Within DFT-PBEsol, the (104) Cu2 Ge2 Th1 surface in I4/mmm, No. 139 is found to have a surface energy γ of 1.24 J/m2.
the (11-23) Ho1 O6 Pr3 surface in R-3, No. 148 was studied in DFT (r2SCAN), where its surface energy γ equals 1.20 J/m2.
Within r2SCAN+rVV10, the (100) surface of ThCr2Si2C in P4/mmm is found to have a surface energy γ of 2.10 J/m2.
the (211) B2 NiIn surface (without spin polarization) was studied in DFT (r2SCAN), where its surface energy γ equals 1.14 J/m2.
The (01-15) surface of Y4Rh9Si5 in R-3m was studied in DFT (r2SCAN), where its surface energy γ equals 1.86 J/m2.
Within DFT (r2SCAN), the (10-17) Ga3 Nb1 Zn3 surface in R-3m, No. 166 is found to have a surface energy γ of 1.28 J/m2.
the (10-11) Mo3 Si1 Ta2 surface in P63/mmc, No. 194 was studied in r2SCAN+rVV10, where its surface energy γ equals 3.13 J/m2.
Within DFT (r2SCAN), the (02-21) L11 NiCu surface is found to have a surface energy γ of 2.11 J/m2.